Simulation summary

Compound  Case  Functional  Remark  Result
slab model of the monoclinic Hf0.5Zr0.5O2 (111) surface (P21/c, free-standing, 5 cation layers)  Hf and Zr in alternate planes, with 1 HF taken up on each face per 49 Å² cell  r2SCAN+rVV10  not checked against measurements  ECN of cation layer 1 from each surface, averaged over the two sides 5.9; ECN of cation layer 2 from each surface, averaged over the two sides 6.6; ECN of cation layer 3 from each surface, averaged over the two sides 6.7
free-standing (210) slab of antipolar orthorhombic (Pbca) ZrO2 with 7 cation layers  indexed on a 10.1 × 5.3 × 5.1 Å cell, bare  r2SCAN+rVV10  not checked against measurements  ECN of cation layer 1 from the higher-vacuum-level face 4.6; ECN of cation layer 2 from the higher-vacuum-level face 6.6; ECN of cation layer 3 from the higher-vacuum-level face 6.8; ECN of cation layer 4 from the higher-vacuum-level face 6.8; ECN of cation layer 5 from the higher-vacuum-level face 6.9; ECN of cation layer 6 from the higher-vacuum-level face 6.7
isolated slab with 8 metal-atom layers built from bulk ferroelectric Pca21 HfO2 in the (011) orientation  polar axis c, with 1 HF taken up on each face per 37 Å² cell  r2SCAN+rVV10  not checked against measurements; it may have no barrier to the lower form; only metastable  effective coordination number (ECN) in cation layer 1, counting from the positively polarised face 5.7; effective coordination number (ECN) in cation layer 2, counting from the positively polarised face 6.9; effective coordination number (ECN) in cation layer 3, counting from the positively polarised face 6.4; effective coordination number (ECN) in cation layer 4, counting from the positively polarised face 6.5; effective coordination number (ECN) in cation layer 5, counting from the positively polarised face 6.4; effective coordination number (ECN) in cation layer 6, counting from the positively polarised face 6.6
a free-standing (001) film of 10 cation layers cut from rutile (P42/mnm) GeO2  bare  r2SCAN+rVV10  not checked against measurements  ECN of cation layer 1 from each surface, averaged over the two sides 4.0; ECN of cation layer 2 from each surface, averaged over the two sides 5.8; ECN of cation layer 3 from each surface, averaged over the two sides 5.9; ECN of cation layer 4 from each surface, averaged over the two sides 6.0; ECN of cation layer 5 from each surface, averaged over the two sides 6.0
free-standing rock-salt (Fm-3m) ZnO(110) slab with 7 cation layers  bare  r2SCAN+rVV10  not checked against measurements; it may have no barrier to the lower form; only metastable  ECN of cation layer 1 from each surface, averaged over the two sides 3.9; ECN of cation layer 2 from each surface, averaged over the two sides 5.8; ECN of cation layer 3 from each surface, averaged over the two sides 6.0; ECN of cation layer 4 from each surface, averaged over the two sides 6.0
a free-standing (01-12) film of 8 cation layers cut from α (corundum, R-3c) Al2O3  indexed on a 4.8 × 4.8 × 13.0 Å cell, with 1 NH3 taken up on each face per 24 Å² cell  r2SCAN+rVV10  not checked against measurements  ECN of cation layer 1 from each surface, averaged over the two sides 5.3; ECN of cation layer 2 from each surface, averaged over the two sides 5.8; ECN of cation layer 3 from each surface, averaged over the two sides 5.8; ECN of cation layer 4 from each surface, averaged over the two sides 5.8
6-cation-layer unsupported (001) slab of anatase TiO2 (space group I41/amd)  2×2 cell, with 8 H2O taken up on each face per 57 Å² cell  r2SCAN+rVV10  not checked against measurements  ECN of cation layer 1 from each surface, averaged over the two sides 5.6; ECN of cation layer 2 from each surface, averaged over the two sides 5.9; ECN of cation layer 3 from each surface, averaged over the two sides 6.0